Calculated properties

* Pd2CsF5 (space group Imma, orthorhombic): r2SCAN+rVV10 maximum local magnetic moment 1.35 Bohr magnetons, μ0M 0.00 T, energy advantage of parallel spin alignment over the best alternative arrangement -27 meV per magnetic atom
* NaAgBi2Te4 (space group P2/m): r2SCAN+rVV10 Debye-averaged speed of sound 1.82 km s⁻¹, highest acoustic velocity v_max over all propagation directions 3.43 km s⁻¹, minimum acoustic velocity v_min over all propagation directions 1.40 km s⁻¹, polycrystalline specific acoustic impedance ρv_L 22.4 MRayl, Cahill minimum thermal conductivity κ_min at room temperature 0.36 W/m-K
* Cs2SrBr2Cl2 (space group I4/mmm): an optimally tuned hybrid (PBE-based, with a spin-orbit correction) calculated lowest direct band gap minus fundamental band gap from the optimally tuned hybrid 0.00 eV
* (H3O)Li2(HF)2(HF2)F2 (space group P21/c): r2SCAN+rVV10 net magnetization 0.00 μB per atom
* Pt2NiCo5 (space group P4/mmm, tetragonal), transition: Curie: PBE force theorem, Monte Carlo force-theorem Curie point 1100 K
* cobalt oxide hydroxide (CoO(OH)) (space group Pmn2_1, orthorhombic): r2SCAN+U volumetric mass density 5.58 g cm⁻³, energy relative to competing phases 22 meV per atom; vs lab value: CoO(OH) (NaHF2 type, R-3m): density 4.92 g/cm³ (X-ray density, X-ray powder diffraction)
* KAgSc2Se4 (space group Imma): DFT-r2SCAN volumetric mass density 4.82 g cm⁻³, energy relative to competing phases 70 meV per atom, cohesive energy of the solid 4.25 eV/atom
* AlKSiO4 (space group R3, rhombohedral): DFT-r2SCAN volumetric mass density 2.45 g cm⁻³, cohesive energy of the solid 5.93 eV/atom; vs lab value: AlKSiO4 (kalsilite, hexagonal, P63): density 2.61 g/cm³ (specific gravity of mineral)